First-principles data

When AsGeTi (I4mm) is calculated with DFT-r2SCAN, the D(E) averaged from about 0.2 eV below to about 0.2 eV above E_F is 0.344 states/eV per atom and the mean Fermi velocity ⟨v_F⟩ is 6.295 10⁵ m/s.

When CsF4PdRb (Pmmm) is calculated with DFT-HSE06, the minimum optical phonon frequency ω_min at the Γ point (imaginary modes negative) is 51.77 cm^-1.

We ran r²SCAN+SOC on AgAuCdS4Si (I-4) and found that its enthalpy of formation is -0.48 eV atom⁻¹.

When Ni5Ta (P-62m) (under uniaxial strain of -4.5% in the [0001] direction, other dimensions fixed) is calculated with optB86b-vdW, the D(E) averaged from about 0.2 eV below to about 0.2 eV above E_F is 0.704 states/eV per atom, the strain-induced change in total energy is 31.17 meV per atom and the uniaxial tensile stress (negative in compression) is -20.15 GPa.

When I2LiRb (Cmcm) is calculated with BEEF-vdW, the effective mass of electrons is 0.35 m₀.

We ran TPSS on AsMgPSn (I212121) (remark: doubtful: it includes the strain energy of another functional's geometry) and found that its enthalpy of formation is -0.36 eV atom⁻¹.

When AgAl2CuO4 (P-6m2) ((0001) biaxial strain, ε = -2.4%) is calculated with MACE-MPA-0 (machine-learned potential), the strain-induced change in total energy is 14.67 meV per atom and the ⟨σ_∥⟩ (tension positive) is -9.537 GPa.

When Ba2Lu2O5 (P4/mmm) (-1.5% biaxial strain in the (001) plane) is calculated with MACE-MPA-0 (machine-learned potential), the mean atomic volume is 17.3 Å³ per atom.

We ran MACE-MPA-0 (machine-learned potential) on AgCuHgSnS4 (I-4) (+1.5% biaxial strain in the (100) plane, other dimensions held) and found that its strain-induced change in total energy is 3.546 meV per atom and its ⟨σ_∥⟩ (tension positive) is 1.553 GPa.

We ran DFT (LDA) on hexagonal PdTe (-1.2% uniaxial strain parallel to [1-100]) and found that its D(E) averaged from about 0.2 eV below to about 0.2 eV above E_F is 0.493 states/eV per atom, its mean Fermi velocity ⟨v_F⟩ is 5.945 10⁵ m/s, its strain-induced change in total energy is 0.703 meV per atom and its uniaxial tensile stress (negative in compression) is -0.844 GPa.

When Al2Nb (P6/mmm) is calculated with SCAN, the mean atomic volume is 16.1 Å³ per atom.

When AlIn3Sb4 (Pmm2) is calculated with DFT-HSE06, the computed minimum vertical band gap is 0.701 eV.